Calculated properties

Compound	Symmetry	System	Functional	Remark	Result	observed
ZrSe2	-	2D sheet	GGA-PBEsol	-	electron affinity χ 5.20 eV	-
Ni4TaTi	F-43m	zirconium-for-titanium substitution, 1 in every 4 substituted	PET-OMat-S (machine-learned potential)	-	substitution energy E_sub -0.09 eV	-
ordered Hf0.8Zr0.2N	Cm	neutral missing hafnium atom (site 2 of 4), 30-site supercell, all Δμ = 0 relative to the elemental phases	SevenNet-0 (machine-learned potential)	-	energy of formation 2.23 eV	-
r-BN	-	2D sheet, number of layers: 3	HSE06@PBE	doubtful	electron affinity χ 0.85 eV	BN (cubic, F-43m): electron affinity -0.3 eV
MoWS2Se2	P3m1	niobium-for-tungsten substitution (site 2 of 2), 1 in every 8 substituted	r2SCAN+D3(BJ)	-	unit-cell edge length a 3.246 Å; c 25.23 Å; ⟨dNN⟩ (dopant site, 6-fold coordination) 2.496 Å; relative change in volume per atom 0.146 %	-
Si4H	-	sheet, with Cl for the outermost H	HSE06@PBE	-	calculated minimum direct band gap 2.334 eV	-
ZnSiO3	C2/m	-	rigid-ion Morse (force field)	doubtful: it relaxed to a cell whose proportions differ from the given one's by over 8%	wavenumber of the lowest-lying optical phonon at the Brillouin zone centre (negative if imaginary) 101.4 cm^-1	-
ordered Sc0.5In0.5N	P4/mmm	-	GGA-PBEsol	-	wavenumber of the lowest-lying optical phonon at the Brillouin zone centre (negative if imaginary) 150.4 cm^-1	-
MoWS2Te2	Pm	2D sheet, 1-layer	optB88-vdW	doubtful: it includes the strain energy of another functional's geometry	heat of formation -0.40 eV/atom	-
SnGe2Si7C2	Cm	-	PET-OMat-S (machine-learned potential)	-	heat of formation 0.28 eV/atom	-
BaSrF2I2	P21/m	-	HSE06@PBE	-	calculated widest DOS gap near the Fermi level EF 5.069 eV; calculated highest occupied to lowest unoccupied eigenvalue gap 5.069 eV	-
ordered In0.75Ga0.25As(010) surface	Cm	6.3 Å thick	GGA-PBEsol	-	electron affinity χ 4.62 eV	-
2H-WSe2	-	chlorine-for-selenium substitution, 1 in every 16 substituted	LDA	doubtful: it includes the strain energy of another functional's geometry	substitution energy E_sub 0.76 eV	-
NiAs-type MoN(10-10) surface	P63/mmc	10.0 Å thick	GGA-PBEsol	-	mean nearest-neighbour (NN) spacing 2.110 Å; film thickness measured between the outermost atomic centers 8.790 Å; shortest interatomic distance d_min 2.088 Å	-
MoZrLi2O6	R-3	-	LDA	-	atomic volume 10.5 A^3/atom	-
InNbO4	P2/c	(001) surface, 7.8 Å film	PBE0@PBE	-	ionisation energy 8.20 eV	-